[PET-OMat-S (machine-learned potential)] tetragonal Mn4Ru2Al3Ga3 (I4/mmm): enthalpy of formation = -0.3 eV per atom
[N12] cubic ZrAu2Al (Fm-3m): enthalpy of formation = -0.5 eV per atom
[r2SCAN] tetragonal Au3PtGa4 (P4/mmm): enthalpy of formation = -0.1 eV per atom
[WC] tetragonal BeZnGe2As4 (I-4): enthalpy of formation = -0.1 eV per atom
[PBEsol] BaMgAg2Si (I-4m2): enthalpy of formation = -0.2 eV per atom
[HSE06] tetragonal ZrCo2As2 (I4/mmm): enthalpy of formation = -0.5 eV per atom
[LDA] antiperovskite Sc3AlC (Pm-3m): enthalpy of formation = -0.6 eV per atom
[r2SCAN] rhombohedral Ca2HgZnS4 (R3m): enthalpy of formation = -1.3 eV per atom
[PET-MAD-S 1.6 (machine-learned potential)] monoclinic Ag2Te2Se (C2/m): enthalpy of formation = 0.0 eV per atom
[r2SCAN+rVV10] cubic Al4Sb3P (P-43m): enthalpy of formation = -0.3 eV per atom
[rMS-RPBEl] tetragonal Sr2Cu2HgO2Se2 (I4/mmm): enthalpy of formation = -1.0 eV per atom
[LDA] rhombohedral LiN3 (R-3m): enthalpy of formation = -0.6 eV per atom [experiment: LiN3 (C2/m): formation enthalpy = 10.8 kJ/mol (298 K)]
[SCAN] hexagonal Ta6As5P (P-62m): enthalpy of formation = -0.6 eV per atom
[r2SCAN+SOC] Mg4Pt3AuAlGa (P1): enthalpy of formation = -0.8 eV per atom
[r2SCAN] tetragonal Zr2Cu2GeSiAs2 (P-4m2): enthalpy of formation = -0.7 eV per atom
[rSCAN] orthorhombic HfReB2 (Amm2) (remark: doubtful: it includes the strain energy of another functional's geometry): enthalpy of formation = -0.6 eV per atom